PBEsol predicts that BaCu2FeS4 in I-42m has a formation energy of -0.7 eV/atom.

revTPSS predicts that Sn3Si4C3 in R3m (remark: doubtful: it includes the strain energy of another functional's geometry) has a formation energy of 0.5 eV/atom.

PBEsol predicts that LaSnO2Br in Cm has a formation energy of -2.4 eV/atom.

r2SCAN predicts that Fe10CoPt in P-1 has a formation energy of -0.1 eV/atom.

HSE06 gives MnPbSb2O8 in Cmmm a formation energy of -1.3 eV/atom.

r2SCAN predicts that Ge4SnSe2Te3 in R-3m has a formation energy of -0.1 eV/atom.

HSE06+D3(BJ) gives Sn2HfS4Se2 in C2/m (remark: doubtful: it includes the strain energy of another functional's geometry) a formation energy of -0.9 eV/atom.

PBEsol gives HfZrO4 in Pmmn a formation energy of -3.6 eV/atom.

WC predicts that In5GaP3Sb3 in P3m1 (remark: doubtful: it includes the strain energy of another functional's geometry) has a formation energy of -0.1 eV/atom.

Experiment gives WC (simple hexagonal, P-6m2) a formation enthalpy of -37.5 kJ/mol (298 K). r2SCAN-L predicts that WC in P4/nmm has a formation energy of 0.2 eV/atom.

SOGGA11 gives Cd3MgS2Se2 in Cmmm a formation energy of -0.7 eV/atom.

LDA gives PdAu6Sn in I4/mmm a formation energy of -0.1 eV/atom.

PBEsol gives ZrTiPd2Cu2Al2 in P-4m2 a formation energy of -0.6 eV/atom.

PET-OMAD-S+D3(BJ) (machine-learned potential) gives BiInS3 in Cmc21 a formation energy of -0.6 eV/atom.

PBEsol predicts that a nanosheet of In3Ga3Se4Te2 has a formation energy of -0.4 eV/atom.

LDA gives CaZnCdSeO6 in R3 a formation energy of -1.6 eV/atom.

PET-MAD-S 1.6 (machine-learned potential) gives Cd3MgSSe3 in P3m1 a formation energy of -1.0 eV/atom.

As measured, AuI (P42/ncm) has a formation enthalpy of 0 eV/atom (298 K). RPA@r2SCAN predicts that AuI in Cmcm (remark: doubtful: it includes the strain energy of another functional's geometry) has a formation energy of -0.1 eV/atom.

r2SCAN gives Mn7Fe in I4/mmm (remark: doubtful: it includes the strain energy of another functional's geometry) a formation energy of 0.2 eV/atom.

PBEsol predicts that HfGaB4 in Immm has a formation energy of -0.3 eV/atom.

SG4 gives TaWNb2Si4Sb4 in I4mm a formation energy of -0.4 eV/atom.

HSE06 predicts that SrLaO4 in C2/m (C2/m ordered phase, 54% dissimilar pairs) (remark: doubtful: it includes the strain energy of another functional's geometry) has a formation energy of -2.2 eV/atom.

PET-MAD-S 1.6 (machine-learned potential) gives In3BN2As2 in Pmm2 a formation energy of 0.2 eV/atom.

PBEsol predicts that Ba4CuO5 in I4/m has a formation energy of -2.0 eV/atom.

LDA predicts that NbTiSe4 in Cmmm has a formation energy of -0.9 eV/atom.

PBEsol+D3 gives ordered CdSe0.125Te0.875 in R3m (remark: doubtful: it includes the strain energy of another functional's geometry) a formation energy of -0.2 eV/atom.

SevenNet-l3i5 (machine-learned potential) predicts that AcAgTeO6 in P312 has a formation energy of -1.4 eV/atom.

MACE-MPA-0 (machine-learned potential) gives In2WBr6 in Fm-3m a formation energy of -0.7 eV/atom.

PBEsol predicts that Hf5Mn3 in P4/mmm has a formation energy of -0.1 eV/atom.

LDA predicts that Ti8Co3Cu5 in P4mm (remark: doubtful: it includes the strain energy of another functional's geometry) has a formation energy of -0.1 eV/atom.

LDA predicts that Ti3Pd2PtIn3 in P-62m (remark: doubtful: it includes the strain energy of another functional's geometry) has a formation energy of -0.5 eV/atom.

r2SCAN+rVV10 predicts that NaCaLuH6 in P-6 (remark: doubtful: it includes the strain energy of another functional's geometry) has a formation energy of -0.6 eV/atom.